DFT results

Formula & Case & Method & Shortest bond length from Mg to the ligand's phenolic O [Å] & Longest bond length from Mg to the ligand's phenolic O [Å] & Mg–O$_{OH}$ distance [Å] & min. Mg–water bond length [Å] & Length of the longest magnesium–water bond [Å] \\
\hline
[Mg(C$_{6}$H$_{4}$O$_{2}$)(OH)(H$_{2}$O)$_{2}$]− in water & trigonal bipyramidal, singlet, ligand bound by 2 phenolic O; ligand, in any protonation state: catecholate & B3LYP-D4/C-PCM with no outer waters & 2.000 & 2.030 & 1.949 & 2.095 & 2.143 \\